Calculated properties

Al6Fe3Nb (Pmm2), temperature: 1200 by PET-OMat -> max(αa, αb, αc) − min(αa, αb, αc) for 300–1200 K (MD, universal ML potential) 11.7 ppm/°C